The Ca_Hf–F_O center in m-hafnium oxide (in its lowest form at each charge) was studied in HSE06 (remark: not checked against measurements), where its change in charged-state formation energy at E_F = VBM, q = -1, hydrostatic ΔV/V = -1.5% equals 156 meV, its change in charged-state formation energy at E_F = VBM, q = -1, hydrostatic ΔV/V = +1.5% equals -146 meV, its strain-induced shift in formation energy under -2% in-plane biaxial strain on (001), q = -1, E_F = E_VBM equals 316 meV, its strain-induced shift in formation energy under +2% in-plane biaxial strain on (001), q = -1, E_F = E_VBM equals -292 meV, its change in defect formation energy at -1% strain under uniaxial stress along [100], charge state -1, Fermi level at the VBM equals 89 meV and its change in defect formation energy at +1% strain under uniaxial stress along [100], charge state -1, Fermi level at the VBM equals -93 meV.
Within HSE06-D3(BJ)//r²SCAN+rVV10, the reaction Al(CH3)3(g) → Al(CH3)2* + CH3* (dissociative adsorption; Al(CH3)2 goes to the As atom and CH3 to the In atom) at a threefold atom at the trench's edge and the dimer atom that it bears (bare In and bare As) on clean InAs(001)-β2(2×4) (2.96 nm² cell) (remark: not checked against measurements) is found to have an E_ads before reaction (negative = bound) of -1.14 eV and a reaction energy ΔE, separated reactants → product of -1.10 eV.
The band of the bend of CH bonded to two C and Rh (mixed with the C-C stretch of CH bonded to two C and Rh; the highest in wavenumber of 6 such; 2 modes per cell) at the reacting site after the step RuCp2 → Ru(C5H5)* + C5H5* on bare Rh(111) (1.0 nm² cell) was studied in r²SCAN+rVV10 (remark: the product may have lower forms), where its assigned motion's contribution to the vibrational band equals 62 %.
Within r²SCAN+rVV10, a single Si adatom on Mo(211) (remark: the slab's magnetism may be an artefact) is found to have a shortest interatomic distance to Mo at the equilibrium adsorption site (lowest in energy) of 2.48 Å, a Δz from the clean surface's topmost atom, at the most stable binding site of 1.06 Å, a Bader charge at the lowest-energy site of -0.54 e and a Hirshfeld spin moment (absolute value) of the adsorbed atom at its global-minimum adsorption site of 0.00 μB.
the surface reaction SiH₄* + F* ⟶ SiH₃* + HF* over Si-terminated NbSi₂(101̄2) with 16.3 nm⁻² of preadsorbed F (1.53 nm² cell) was studied in RPBE//rev-vdW-DF2 (remark: the layer has a lower arrangement that the search missed; the surface itself rearranges; the layer rearranges into a higher form than its reference, and a lower one may exist; may include a further rebuilding of the surface; only an estimate, as no saddle converged; it binds differently on the clean surface), where its transition-state energy relative to that on the clean surface, both referenced to the gas phase equals 2.08 eV.
Within HSE06 at r²SCAN's lattice, Ca on Al's site next to N on O's site in alpha-Al2O3 [R-3c] (charge 0, C1 symmetry) is found to have a bond length r(N–O) in the defect centre of 1.553 Å.
the reaction AlCpI* → AlI* + (Cp)* on Al-terminated NiAl(100) was studied in harmonic transition-state theory on rev-vdW-DF2 (remark: this method missed its lab check on barriers; an adsorbate's ring lies on the surface, and has nearly left its metal; the barrier may be far too high, as the path may not begin at the reactant's lowest pose; further bonds break past the saddle), where its log₁₀ of the forward rate constant k_f (s⁻¹) at 200 °C equals 6.9, its log₁₀ of the forward rate constant k_f (s⁻¹) at 300 °C equals 8.0 and its log₁₀ of the forward rate constant k_f (s⁻¹) at 400 °C equals 8.8.
Within optB88-vdW//rev-vdW-DF2, SiH₂I₂ on the Si-terminated (111) surface of CoSi₂ precovered with 5.4 Co/nm² (1.12 nm² cell) (remark: the same calculation in rev-vdW-DF2 missed its lab check on clean surfaces; an adsorbed state may be short-lived; it may split as it lands) is found to have an adsorption energy, with more negative values meaning stronger binding of -2.79 eV.
the aqueous conversion of [Cd(C2H8N2)2(H2O)2]²⁺ (distorted octahedral, singlet, ligand bound by 4 amine N) to [Cd(C2H8N2)2(H2O)]²⁺ (trigonal bipyramidal, singlet, ligand bound by 4 amine N) (balanced by liquid water; ligand, in any protonation state: ethylenediamine) was studied in ωB97M-V/SMD//B3LYP-D4 with no outer waters (remark: not checked against measurements), where its ΔG⦵ at 25 °C equals 0.7 kJ mol⁻¹.
A Cl atom (bonded to 3 Pt of the surface) of the adsorbed product of the step MoOCl4 → MoOCl3* + Cl* on bare Pt(111) (coverage 0.94 per nm²) was studied in r²SCAN ΔSCF on r²SCAN+rVV10 geometries (remark: not checked against measurements; the program warned about the relaxation's electronic state; the product may have lower forms), where its ΔBE(Cl 2p3/2) vs. Cl bonded to Mo in MoOCl₄(g) (adsorbate-free surface work function Φ added) equals -1.52 eV, its Cl 2p3/2 BE shift, initial-state part (adsorbate-free surface WF added, reference: Cl bonded to Mo in gas-phase MoOCl₄) equals 1.28 eV and its Cl 2p3/2 BE shift due to final-state effects, referenced to Cl bound to Mo in MoOCl₄ vapor (WF of the adsorbate-free surface added to the BE) equals -2.80 eV.
Within PBEsol ΔSCF on r²SCAN+rVV10 geometries, a Si atom (in H2ISi; bonded to 2 H and I, and to O of the surface) of reacted SiH2I2 (split into H2ISi (on O) and I (on In)) on clean (111) facet of bixbyite-structured In₂O₃ (coverage 0.56 per nm²) (remark: its lab check passed, but had no case like this; other products may be lower) is found to have a Si 2p3/2 core-level binding energy (CLBE, from the surface's pre-adsorption vacuum level, aligned to one measured peak) of 107.30 eV.
Within LAK on r²SCAN geometries, an O atom (bonded to 3 In and 1 Zn at 2.01 to 2.28 Å) in amorphous indium-zinc oxide (1:1 In:Zn) (defect-free, quenched sample 7) (remark: such values missed their lab check; a learned potential made the glass; the sign means little, as η is near 1) is found to have a ¹⁷O NMR quadrupolar coupling parameter C_Q of 2.21 MHz.
Within LAK with a full core hole on r²SCAN geometries, an O atom (of a hydroxyl; neighbours Ga at 1.93 Å (which has 5 O), Zn at 2.18 Å (5 O), Zn at 2.24 Å (5 O); H at 0.971 Å; 0.97 Å from the defect) at interstitial H (charge +1; as a hydroxyl; nearest metals Ga at 2.3 Å, Zn at 2.6 Å, Zn at 2.6 Å, Ga at 3.0 Å and Zn at 3.3 Å) in amorphous Ga-Zn oxide (Ga:Zn = 2:1) (1 eV broadening, energy scale calibrated to ZnO's measured peak) (remark: such values missed their lab check; a learned potential made the glass) is found to have an O K-edge onset energy (σ = 0.25 Mb) of 533.91 eV, an O K-edge XAS intensity-weighted average energy (IWAE, 528–548 eV) of 539.32 eV, an energy position of peak 1 of 3 in the O K-edge X-ray absorption near-edge structure of 535.6 eV, an energy of the 2nd of 3 maxima in the oxygen K-edge X-ray absorption spectrum of 539.5 eV and an O K-edge photoabsorption peak location (no. 3 of 3) of 542.0 eV.
Within HSE06 on r²SCAN geometries, a Ga atom (bonded to 6 O; 3.44 Å from the defect) at an O vacancy holding two H (charge 0; as two H on metals; the missing O was bonded to 3 Ga; nearest metals Ga at 1.8 Å, Ga at 1.9 Å, Ga at 2.0 Å, Ga at 2.8 Å and Ga at 3.2 Å) in Ga₂O₃ in the amorphous phase (remark: such values missed their lab check; a learned potential made the glass) is found to have a ⁷¹Ga quadrupole coupling constant (C_Q) of 15.8 MHz.
the oxidative addition RhH(CO)₃(g) + HBr(g) → RhH₂Br(CO)₃(g) was studied in transition-state theory with Eckart tunneling on PBE0-D3(BJ)//ωB97X-D3(BJ) (remark: the same calculation in ωB97M-V missed its lab check on rates; may be far slower at low pressure), where its log10(k_∞/cm³ molecule⁻¹ s⁻¹) at 100 °C equals -15.0, its log10(k_∞/cm³ molecule⁻¹ s⁻¹) at 200 °C equals -14.6, its log10(k_∞/cm³ molecule⁻¹ s⁻¹) at 300 °C equals -14.4 and its log10(k_∞/cm³ molecule⁻¹ s⁻¹) at 400 °C equals -14.2.
the gas-phase dissociative ionization e⁻ + YCl2(NEtMe) → YCl2 + NEtMe⁺ (rearranged) + 2 e⁻ was studied in CCSD(T)//ωB97X-D3(BJ) (remark: not checked against measurements), where its thermodynamic threshold energy at 0 K equals 9.10 eV.
gas-phase DEA of PdF(hfac) releasing the hfac⁻ anion and neutral PdF (hfac: hexafluoroacetylacetonato) was studied in ωB97M-V//ωB97X-D3(BJ) (remark: not checked against measurements), where its thermodynamic threshold energy at 0 K equals -1.37 eV.
Within rev-vdW-DF2//r²SCAN+rVV10, the reaction Hf(C2H5)3* + F* + C2H6(g) → Hf(C2H5)4* + HF(g) at a top Hf atom (originally bonded to 6 F) on glassy HfF₄ (1.39 nm² cell) (remark: not checked against measurements; one site of one small amorphous model) is found to have an energy of reaction for ligand uptake of 3.36 eV.
Within HSE06, the Cd_Ga–O_P center in cubic gallium phosphide (in its lowest form at each charge) (remark: not checked against measurements) is found to have a hydrostatic strain-induced shift in formation energy for charge state q = 0 at ΔV/V = -1.5% of -71 meV, a hydrostatic strain-induced shift in formation energy for charge state q = 0 at ΔV/V = +1.5% of 60 meV, a ΔE_f at -2% biaxial strain in the (001) plane, lowest-energy defect orientation, q = 0 of -130 meV, a ΔE_f at +2% biaxial strain in the (001) plane, lowest-energy defect orientation, q = 0 of 70 meV, a formation enthalpy change of the defect in charge state 0 with uniaxial loading along [110] to -1% strain, preferred orientation of -38 meV and a formation enthalpy change of the defect in charge state 0 with uniaxial loading along [110] to +1% strain, preferred orientation of 10 meV.
the reaction MoBr4* → MoBr3* + Br* on Si-terminated tetragonal MoSi2(112) precovered with 16.9 Si per nm² (1.24 nm² cell) was studied in harmonic transition-state theory on rev-vdW-DF2 (remark: this method missed its lab check on clean surfaces' barriers; the layer has a lower arrangement that the search missed; the saddle has no imaginary mode on a rigid slab; the surface itself rearranges; counts from the reactant's rearranged layer; may be too fast, as any rise to the separated fragments isn't counted), where its log₁₀ of the surface reaction probability per collision from the gas phase at 300 °C equals 0.0.
Within binary-encounter-Bethe (BEB) theory on G0W0 levels//ωB97X-D3(BJ), gaseous Te(OH)2 (name: dihydroxotellurium) (remark: not checked against measurements) is found to have a total ionization cross section at an incident electron energy of 10 eV of 0.413 Å², a total ionization cross section at an incident electron energy of 12 eV of 0.939 Å², a total ionization cross section at an incident electron energy of 15 eV of 2.06 Å², a total ionization cross section at an incident electron energy of 20 eV of 3.96 Å², a total ionization cross section at an incident electron energy of 30 eV of 6.57 Å² and a total ionization cross section at an incident electron energy of 50 eV of 8.65 Å².
The Al_Si–Hᵢ center in hafnon (hafnium silicate) (charge +1, spin 1/2, about C1 symmetry, nucleus: Si with 4 O at 1.62 to 1.63 Å, 3.43 Å from the atom with the most spin) was studied in HSE06 (remark: the isotropic part lacks core polarization), where its ²⁹Si A-tensor principal component of least magnitude equals 1.51 MHz, its ²⁹Si principal hyperfine coupling constant (intermediate in magnitude) equals 2.51 MHz and its ²⁹Si principal hyperfine coupling constant of largest magnitude equals 2.65 MHz.
Within LAK on r²SCAN geometries, a Ga atom (bonded to 4 O; 3.22 Å from the defect) at an O vacancy (charge +2; the missing O was bonded to 3 Ga; nearest metals Ga at 2.2 Å, Ga at 2.6 Å, Ga at 2.6 Å, Ga at 3.1 Å and Ga at 3.2 Å) in amorphous indium-gallium oxide (1:2 In:Ga) (remark: such values missed their lab check; a learned potential made the glass; includes a lasting rearrangement of the glass) is found to have a ⁷¹Ga quadrupole coupling constant (C_Q) of 21.5 MHz.
A Si atom (bonded to 1 O at 1.64 Å and 3 Si at 2.34 to 2.38 Å; 3.2 Å from the defect's centre; 1.0 Å into the Si from the interface) at interstitial H (charge +1; 1.7 Å into the Si from the interface) in a stack of SiO₂/Si(110) stack was studied in HSE06 ΔSCF (remark: atoms' shifts narrowly missed their lab check; one small model of the interface; the frozen core made Si's shifts 12% too large in test molecules), where its ΔBE(Si 2p) vs. the interior mean of defect-free Si equals 1.49 eV.
the reaction 2 Ni(EtCp)2(g) + 3 Al(C2H5)3(g) → Ni2Al3(s) + 4 cyclo[C(CHCH3)CHCHCHCH](g) + 9 C2H4(g) + 13/2 H2(g) was studied in ωB97M-V with measured sublimation enthalpies and rev-vdW-DF2's formation energy of the solid (remark: this method missed its lab check), where its ΔH_298K for the reaction equals 7.64 eV.
Within r²SCAN+rVV10, a gain peak (mostly the antisymmetric deformation of CH3 bonded to Si) in the infrared difference spectrum (after less before, reacting groups only, field normal to the surface, 20 cm-1 line width) of the step SiMe3Cl → SiMe3* + Cl* on clean silicon (100) surface with p(2×2) dimer buckling (1.2 nm² cell) (remark: not checked against measurements; the product may have lower forms) is found to have an IR intensity gained per cell (single-line equivalent at equal height) of 2.9 km/mol.
H_int in a-InGaSnZnO, In:Ga:Sn:Zn = 2:1:1:2 (charge -1, with H bonded to Zn at 1.66 Å, In at 1.82 Å, and 2.53 Å from the nearest O) was studied in r2SCAN (remark: a learned potential made the glass; this method's wavenumbers just missed their lab check), where its highest H vibrational frequency in the harmonic approximation equals 1865 cm⁻¹ and its Bader charge of H equals -0.45 e.
Within RPBE on r²SCAN geometries, Pd diffusion via vacancies in niobium trialuminide (NbAl₃) [I4/mmm] (on Al's site, paired with a vacancy of Al) (remark: not checked against measurements; activation energies built on it missed their lab check) is found to have an E_m in the (001) plane of 1.81 eV, an upper bound on the migration barrier for three-dimensional diffusion of 1.89 eV and an E_saddle,max (solute hops) − E_min (solute–vacancy pair) of 1.81 eV.
the zinc-blende phase of Al₀.₆₇Sc₀.₃₃N in which hafnium substitutes for 2.08% of the cations and carbon for 2.08% of the anions (stress-free, one quasi-random Al31Sc16HfCN47 cell) was studied in HSE06 on r²SCAN+rVV10 geometries (remark: not checked against measurements), where its VBM relative to wurtzite, aligned at the anions equals 0.08 eV and its ΔCBM vs. wurtzite, anion alignment equals -0.65 eV.
The Fe_Ga–Hᵢ center in hexagonal gallium nitride (net spin 5 μB at charge +1 and 4 μB at charge 0, in a metastable form at charge 0) was studied in r2SCAN (remark: this method missed its lab check), where its (+/0) donor level above the valence band equals 1.19 eV and its donor ionization energy (+/0) equals 1.17 eV.
Within binary-encounter-Bethe (BEB) theory on G0W0 levels//ωB97X-D3(BJ), gaseous Y(OMe)3 (name: trimethoxoyttrium) (remark: not checked against measurements) is found to have a total ionization cross section at an incident electron energy of 70 eV of 19.9 Å², a total ionization cross section at an incident electron energy of 100 eV of 19.7 Å², a total ionization cross section at an incident electron energy of 200 eV of 16.0 Å², a total ionization cross section at an incident electron energy of 500 eV of 9.60 Å² and a total ionization cross section at an incident electron energy of 1000 eV of 5.86 Å².
SiH₂Cl on Ni/Si-terminated NiSi(111) with 0.6 iPr-dad nm⁻² preadsorbed (1.54 nm² cell, iPr-dad: 1,4-diisopropyl-1,4-diazabutadiene) was studied in optB88-vdW//rev-vdW-DF2 (remark: the same calculation in rev-vdW-DF2 missed its lab check on clean surfaces; the clean surface's cell may differ in width), where its ΔΔE_ads vs. clean surface (positive = weaker binding) equals -0.10 eV.